DFT results

When arsenic on the nitrogen site complexed with manganese on the gallium site in α-GaN (charge +1, spin 3/2, about Cs symmetry, nucleus: Ga with 4 N at 1.94 to 1.99 Å, 3.19 Å from the atom with the most spin, mean of 2 alike) is calculated with r²SCAN on HSE06 geometries (remark: the isotropic part lacks core polarization; in a test radical the isotropic part was over 25% off the all-electron value), the isotropic hf interaction constant a of ⁶⁹Ga is 14.2 MHz and the dipolar hyperfine coupling T(⁶⁹Ga) (A∥ = A_iso + 2T) is 0.69 MHz. We ran DD-PBE0 on HSE06 geometries on a vacant gallium site in beta-Ga2O3 (space group C2/m) (charge +1, spin 1, on the Ga site with 4 O at a mean 1.84 Å, about C1 symmetry, nucleus: Ga with 6 O at 1.91 to 2.17 Å, 8.55 Å from the atom with the most spin) (remark: a lower, rearranged state exists; the state is in doubt; the isotropic part lacks core polarization) and found that its isotropic hf interaction constant a of ⁶⁹Ga is -10.6 MHz and its dipolar hyperfine coupling T(⁶⁹Ga) (A∥ = A_iso + 2T) is 0.66 MHz. We ran PBEsol on HSE06 geometries on tantalum at an interstitial site in zinc blende AsGa (charge +1, spin 1, about C3v symmetry, nucleus: Ga with 4 As at 2.44 to 2.48 Å, 4.75 Å from the atom with the most spin, mean of 3 alike) (remark: the isotropic part lacks core polarization) and found that its isotropic hf interaction constant a of ⁶⁹Ga is 10.2 MHz and its dipolar hyperfine coupling T(⁶⁹Ga) (A∥ = A_iso + 2T) is 0.37 MHz. We ran DD-PBE0 on HSE06 geometries on gallium on the aluminum site complexed with hafnium on the aluminum site in sapphire (Al2O3) (charge 0, spin 1/2, about C3 symmetry, nucleus: Ga with 3 O at 1.87 Å, part of the defect and with the most spin) (remark: this charge is never the stable one; the isotropic part lacks core polarization) and found that its isotropic hf interaction constant a of ⁶⁹Ga is 3835 MHz and its dipolar hyperfine coupling T(⁶⁹Ga) (A∥ = A_iso + 2T) is 77.1 MHz. We ran HSE06 hybrid DFT on gallium on the zirconium site complexed with a vacant oxygen site in m-O2Zr (charge -2, spin 1/2, on the O site with 3 Zr at a mean 2.09 Å, about C1 symmetry, nucleus: Ga with 2 O at 1.93 to 2.14 Å, part of the defect, 2.99 Å from the atom with the most spin) (remark: the isotropic part lacks core polarization) and found that its isotropic hf interaction constant a of ⁶⁹Ga is -181 MHz and its dipolar hyperfine coupling T(⁶⁹Ga) (A∥ = A_iso + 2T) is 11.1 MHz. When nitrogen on the phosphorus site complexed with oxygen on the phosphorus site in cubic GaP (charge 0, spin 1/2, about Cs symmetry, nucleus: Ga with 1 N at 2.05 Å and 2 P at 2.43 Å, with the most spin) is calculated with PBEsol on HSE06 geometries (remark: the isotropic part lacks core polarization), the isotropic hf interaction constant a of ⁶⁹Ga is 1852 MHz and the dipolar hyperfine coupling T(⁶⁹Ga) (A∥ = A_iso + 2T) is 63.1 MHz.